Crystal  Case  Method  Remark  Result
(2×2) phase of fcc-site O on Ir(111) at 1/4 ML coverage  Cl atom (bonded to Cl, and to Ir of the surface) of intact adsorbed Cl2, coverage 0.98 per nm²  RPBE ΔSCF on r2SCAN+rVV10 geometries  at best metastable, as a reacted form is lower  E_B(Cl 2p3/2) (E_F = 0, calibrated to one experimental line) 198.33 eV
bare Al(111)  Cl atom (bonded to Zr; one of 2 alike) of intact adsorbed ZrCl4, coverage 0.91 per nm²  RPBE ΔSCF on r2SCAN+rVV10 geometries  its lab check passed, but had no case like this  E_B(Cl 2p3/2) (E_F = 0, calibrated to one experimental line) 198.30 eV
OH-terminated m-HfO₂(1̄11) (terminal OH: 2.3 nm⁻², bridging OH: 2.3 nm⁻²)  Cl atom (in Cl3Zr; bonded to Zr) of the adsorbed product of the step O-H* + ZrCl4 → O-ZrCl3* + HCl, coverage 0.76 per nm²  PBEsol ΔSCF on r2SCAN+rVV10 geometries  its lab check passed, but had no case like this; the product may have lower forms  Cl 2p3/2 core-level binding energy (CLBE, from the surface's pre-adsorption vacuum level, aligned to one measured peak) 203.74 eV
Si(100)-(2×1), with one F on each dimer atom  Cl atom (bonded to Si of the surface) of reacted ZrCl4 (split into Cl3FZr (with F from the slab, on F) and Cl (on Si)), coverage 0.85 per nm²  HSE06 ΔSCF on r2SCAN+rVV10 geometries  its lab check passed, but had no case like this; other products may be lower  Cl 2p3/2 core-level binding energy (CLBE, from the surface's pre-adsorption vacuum level, aligned to one measured peak) 205.12 eV
a-SiO₂ (4.1 OH/nm²)  Cl atom (in C3H8ClOSi; bonded to Si; accepting an H bond from O) of the adsorbed product of the step O-Si(nPr)Cl2* + H2O → O-Si(nPr)Cl(OH)* + HCl (earlier: Si(nPr)Cl3 binds at O-H and loses Cl as HCl), coverage 0.69 per nm²  r2SCAN ΔSCF on r2SCAN+rVV10 geometries  its lab check passed, but had no case like this; one small patch, and a learned potential made the glass; the surface is metastable, as it has a lower form; the product may have lower forms  Cl 2p3/2 core-level binding energy (CLBE, from the surface's pre-adsorption vacuum level, aligned to one measured peak) 205.58 eV
Mo(110), with half a layer of O in threefold hollows (2×1)  Cl atom (bonded to Ti, and to 3 Mo of the surface) of intact adsorbed TiCl4, coverage 0.89 per nm²  r2SCAN ΔSCF on r2SCAN+rVV10 geometries  its lab check passed, but had no case like this; partly dissociated, with a bond stretched by over 18%; at best metastable, as a reacted form is lower  E_B(Cl 2p3/2) (E_F = 0, calibrated to one experimental line) 199.07 eV
pristine NiSi(010) in the Pnma setting with b as the smallest lattice parameter  Cl atom (bonded to Si, and to Ni of the surface; one of 2 alike) of intact adsorbed SiHCl3, coverage 0.89 per nm²  PBEsol ΔSCF on r2SCAN+rVV10 geometries  its lab check passed, but had no case like this; the thin slab distorts; the surface is metastable, as it has a lower form; at best metastable, as a reacted form is lower  E_B(Cl 2p3/2) (E_F = 0, calibrated to one experimental line) 198.58 eV
pristine RuAl (110) facet  Cl atom (in Cl2Sn; bonded to Sn) of reacted SnCl4 (split into Cl2Sn (on Ru) and 2 × Cl (on Al and Ru)), coverage 1.00 per nm²  PBEsol ΔSCF on r2SCAN+rVV10 geometries  its lab check passed, but had no case like this; other products may be lower; a charge-transfer final state, so the main line may lie higher  E_B(Cl 2p3/2) (E_F = 0, calibrated to one experimental line) 198.07 eV
adsorbate-free Ru(0001)  Cl atom (bonded to Hf, and to 2 Ru of the surface; one of 2 alike) of intact adsorbed HfCp2Cl2, coverage 0.99 per nm²  PBEsol ΔSCF on r2SCAN+rVV10 geometries  its lab check passed, but had no case like this; at best metastable, as a reacted form is lower  E_B(Cl 2p3/2) (E_F = 0, calibrated to one experimental line) 199.29 eV
adsorbate-free Ta(110)  Cl atom (bonded to 3 Ta of the surface) of reacted HCl (split into Cl (on Ta) and H (on Ta)), coverage 0.81 per nm²  PBEsol ΔSCF on r2SCAN+rVV10 geometries  other products may be lower  E_B(Cl 2p3/2) (E_F = 0, calibrated to one experimental line) 199.82 eV
bare (0001) face of beta-Si₃N₄  Cl atom (bonded to Zr, and to Si of the surface; one of 3 alike) of intact adsorbed ZrCl4, coverage 0.67 per nm²  r2SCAN ΔSCF on r2SCAN+rVV10 geometries  its lab check passed, but had no case like this; the surface is metastable, as it has a lower form  Cl 2p3/2 core-level binding energy (CLBE, from the surface's pre-adsorption vacuum level, aligned to one measured peak) 205.36 eV
pristine CoSi₂(111) terminated by a complete Si–Co–Si triple layer  Cl atom (bonded to Si and Co of the surface) of reacted BCl3 (split into BCl2 (on Co and Si) and Cl (on Co and Si)), coverage 0.91 per nm²  PBEsol ΔSCF on r2SCAN+rVV10 geometries  its lab check passed, but had no case like this; other products may be lower  E_B(Cl 2p3/2) (E_F = 0, calibrated to one experimental line) 198.85 eV